Simulation summary

## Fe3Ge2 (P-6m2), (11-20) surface, 5.9 Å film
PBEsol results
calculated bandgap energy: 0.00 eV

## Ag₅O₆I (R3̄c), neutral O self-interstitial (Oᵢ), 24-atom host supercell
PBEsol results
total magnetic moment per cell: 2.094 μB
largest atomic spin magnetic moment: 0.527 μB

## CuSb₂GaSe₅ (P3m1), two-dimensional crystal, 1 layer thick
PBE+D3(BJ) results
energy of cleavage: 0.43 J m⁻²

## Na₃Cl₂I (P3̄m1), Te-on-I substitution (Te_I), at a (0001) biaxial strain of +2.4% (ordered structure's axes), site fraction 1/4
PW91 results
remark: doubtful: the moment doesn't fit the electron count, so bands are partly filled on this k-mesh
total magnetic moment per cell: 0.778 μB
largest atomic spin magnetic moment: 0.547 μB